Simulation summary

LaV3O9 (space group C2221, No. 20) by r²SCAN => La 5d electron count per atom (filled states) 1.0, centroid of the occupied La 5d PDOS (E_VBM = 0) -2.73 eV, La 4f electron count per atom (filled states) 0.2, centroid of the occupied La 4f PDOS (E_VBM = 0) -1.85 eV, V 3d electron count per atom (filled states) 2.9, centroid of the occupied V 3d PDOS (E_VBM = 0) -3.26 eV
K3Bi3USe8 (space group R-3m, No. 166) by r²SCAN+rVV10 => U 5f electron count per atom (filled states) 2.9, centroid of the occupied U 5f PDOS (E_VBM = 0) -0.57 eV, Se 4p electron count per atom (filled states) 4.7, centroid of the occupied Se 4p PDOS (E_VBM = 0) -2.32 eV
GdCuIn (space group P-62m, No. 189) by r²SCAN => Gd 5d electron count per atom (filled states) 2.2, occupied Gd 5d band center relative to the Fermi level -2.07 eV, Gd 4f electron count per atom (filled states) 7.0, occupied Gd 4f band center relative to the Fermi level -5.47 eV, Cu 3d electron count per atom (filled states) 9.7, occupied Cu 3d band center relative to the Fermi level -3.21 eV
Sr2YTe3 (space group C2/m) by r²SCAN+rVV10 => Y 4d electron count per atom (filled states) 2.1, Te 5s electron count per atom (filled states) 1.8, occupied Te 5s band center relative to the Fermi level -12.42 eV, Te 5p electron count per atom (filled states) 5.1, occupied Te 5p band center relative to the Fermi level -4.03 eV